{"formula": "anatase TiO2", "sg": "I41/amd", "case": "Pd on Ti's site", "xc": "DFT-HSE06", "remark": "this charge state isn't settled", "dNN(Pd–O) at q = -2 [angstrom]": 1.94, "Δr(Pd) from the lattice site, q = -2 [angstrom]": 0.72, "dNN(Pd–O) at q = -3 [angstrom]": 2.05, "Δr(Pd) from the lattice site, q = -3 [angstrom]": 0.38}